Computed values

compound, case, method, remark, log K at 25 °C
the aqueous equilibrium [SiO2(OH)2]²⁻ + C6H6O ⇌ [SiO2(C6H5O)(OH)]²⁻ + H2O, "ligand, in any protonation state: phenolate", ωB97M-V/C-PCM//B3LYP-D4 with no outer waters, "not checked against measurements, and ωB97M-V/SMD's mean absolute error on binding constants is 8.1 log units", -0.2
[Si(OH)4](aq) + C7H6O3(aq) = [Si(C7H5O3)(OH)3](aq) + H2O, "ligand, in any protonation state: salicylate", PBE0-D3(BJ)/SMD//B3LYP-D4 with no outer waters, "not checked against measurements, and ωB97M-V/SMD's mean absolute error on binding constants is 8.1 log units", -3.3
the aqueous equilibrium [Hf(C2H3O2)(OH)3(H2O)2] + C2H4O2 ⇌ [Hf(C2H3O2)2(OH)2(H2O)2] + H2O, "ligand, in any protonation state: acetate", PBE0-D3(BJ)/SMD//B3LYP-D4 with no outer waters, "not checked against measurements, and ωB97M-V/SMD's mean absolute error on binding constants is 8.1 log units", 1.7
the aqueous equilibrium [TaF(OH)5]⁻ + HF ⇌ [TaF2(OH)4]⁻ + H2O, -, ωB97M-V/C-PCM//B3LYP-D4 with no outer waters, "not checked against measurements, and ωB97M-V/SMD's mean absolute error on binding constants is 8.1 log units", 10.4